| Crystal | Case | Functional | Remark | Energy relative to the polar orthorhombic Pca2_1 film [meV per formula unit] |
|---|---|---|---|---|
| Mg-substituted Pbca ZrO2 (antipolar orthorhombic), Mg/(all cations) = 3.12%, compensating O vacancy site fraction = 1.56% | clamped to the polar phase's (111) plane at -3% biaxial strain, in its own lowest orientation, one quasi-random Zr31MgO63 cell | LDA | not checked against measurements | -20.0 |
| polar Pca2₁ Hf0.5Zr0.5O2 containing Y on 6.25% of cation sites together with compensating O-site vacancies on 1.56% of O sites | clamped to the polar phase's (001) plane at +2% biaxial strain, in its own lowest orientation, one quasi-random Hf15Zr15Y2O63 cell | r²SCAN | not checked against measurements | -14.5 |
| polar Pca2₁ HfO2 containing Sr on 3.12% of cation sites together with compensating O-site vacancies on 1.56% of O sites | clamped to the polar phase's (111) plane at -2% biaxial strain, in its own lowest orientation, one quasi-random Hf31SrO63 cell | r²SCAN | not checked against measurements | 0.0 |
| HfO2 + 6.25 at.% Ti (cation basis), orthorhombic Pbca, antipolar | clamped to the polar phase's (111) plane at +3% biaxial strain, in its own lowest orientation, one quasi-random Hf30Ti2O64 cell | HSE06 on r2SCAN+rVV10 geometries | not checked against measurements | 28.1 |
| tetragonal (P42/nmc) Hf0.5Zr0.5O2 with Ti on 6.25% of the cation sites | clamped to the polar phase's (111) plane at -3% biaxial strain, in its own lowest orientation, one quasi-random Hf15Zr15Ti2O64 cell | r2SCAN+rVV10 | this method missed its lab check; the tetragonal cell is distorted, and is tetragonal only on average | -28.2 |
| Gd-substituted Pbca Hf0.5Zr0.5O2 (antipolar orthorhombic), Gd/(all cations) = 6.25%, compensating O vacancy site fraction = 1.56% | clamped to the polar phase's (111) plane at +1% biaxial strain, in its own lowest orientation, one quasi-random Hf15Zr15Gd2O63 cell | r²SCAN | not checked against measurements | -7.8 |
| Ca-substituted Pbca ZrO2 (antipolar orthorhombic), Ca/(all cations) = 3.12%, compensating O vacancy site fraction = 1.56% | clamped to the polar phase's (001) plane at -1% biaxial strain, in its own lowest orientation, one quasi-random Zr31CaO63 cell | GGA-PBEsol | not checked against measurements | -14.0 |
| charge-compensated Sc-doped tetragonal Hf0.5Zr0.5O2 (P42/nmc) with Sc on 6.25% of cation sites and vacancies on 1.56% of O sites | clamped to the polar phase's (111) plane at -1% biaxial strain, in its own lowest orientation, one quasi-random Hf15Zr15Sc2O63 cell | GGA-PBEsol | the same calculation in r2SCAN+rVV10 missed its lab check | 27.5 |
| O-deficient, Y-doped monoclinic ZrO2 (P21/c), 6.25% of cation sites holding Y and 1.56% of O sites empty for charge neutrality | clamped to the polar phase's (111) plane at +2% biaxial strain, in its own lowest orientation, one quasi-random Zr30Y2O63 cell | GGA-PBEsol | not checked against measurements | -7.6 |
| Ti-substituted Pca2₁ ZrO2, 6.25% of cation sites | clamped to the polar phase's (111) plane at +3% biaxial strain, in its own lowest orientation, one quasi-random Zr30Ti2O64 cell | HSE06 on r2SCAN+rVV10 geometries | not checked against measurements; the polar phase is strongly distorted; the best-oriented polar phase is strongly distorted | 0.0 |
| charge-compensated Al-doped tetragonal ZrO2 (P42/nmc) with Al on 6.25% of cation sites and vacancies on 1.56% of O sites | clamped to the polar phase's (111) plane at -1% biaxial strain, in its own lowest orientation, one quasi-random Zr30Al2O63 cell | r²SCAN | the same calculation in r2SCAN+rVV10 missed its lab check; the polar phase is strongly distorted | -6.8 |
| polar Pca2₁ HfO2 containing Sc on 6.25% of cation sites together with compensating O-site vacancies on 1.56% of O sites | clamped to the polar phase's (001) plane at -3% biaxial strain, in its own lowest orientation, one quasi-random Hf30Sc2O63 cell | r2SCAN+rVV10 | not checked against measurements | -64.5 |